Calculations on Au4PtPd3 [I4/mmm] with r²SCAN yield a density of electronic states at ε_F of 0.52 per eV per atom.
Calculations on In3NaF6 [Fm-3m] with r²SCAN yield an electron effective mass m* of 0.52 m_e.